First-principles data

When orthorhombic ScGaS3 (Pnma) is calculated with r²SCAN, the formation enthalpy is -1.50 eV/atom.
When cubic Nb6InSn (Pm-3) is calculated with r²SCAN, the imaginary part of the interband dielectric function at 0.5 eV is 104, the imaginary part of the interband dielectric function at 0.75 eV is 47, the imaginary part of the interband dielectric function at 1 eV is 28, the imaginary part of the interband dielectric function at 1.25 eV is 32, the imaginary part of the interband dielectric function at 1.5 eV is 32 and the imaginary part of the interband dielectric function at 2 eV is 26.
When rhombohedral CaMg3Zn8 (R3m) is calculated with r²SCAN, the ratio of absorption cross-section to particle volume for a small sphere suspended in water at wavelengths of 400 to 700 nm is 8.2 μm²/μm³ and the ratio of absorption cross-section to particle volume for a small sphere suspended in water at wavelengths of 700 to 1350 nm is 2.5 μm²/μm³.
When hexagonal Pd6Ge2P (P-62m) is calculated with r²SCAN, the ρλ figure of merit along the worst transport axis is 27.6 ×10⁻¹⁶ Ω m².